Calculated properties

When ScW2Si2 (P4/mbm) is calculated with PET-MAD-S 1.6 (machine-learned potential), the single-crystal elastic constant C44 is 129.7 GPa, the Poisson's ratio from the Hill-averaged bulk and shear moduli is 0.270, the polycrystalline longitudinal elastic wave velocity vl is 5.737 km s⁻¹, the S-wave velocity of the polycrystalline material is 3.218 km s⁻¹ and the elastic Debye temperature θD is 431.4 K. We ran r²SCAN on wurtzite AlP (P63mc) and found that its single-crystal elastic constant C44 is 41.51 GPa, its highest phonon frequency at q = 0 for the cell used in the calculation is 439.7 cm^-1, its Poisson's ratio from the Hill-averaged bulk and shear moduli is 0.265, its polycrystalline longitudinal elastic wave velocity vl is 8.217 km s⁻¹, its S-wave velocity of the polycrystalline material is 4.645 km s⁻¹ and its elastic Debye temperature θD is 562.0 K. Measurements on AlP (F-43m) find a Debye temperature of 687 K (300 K).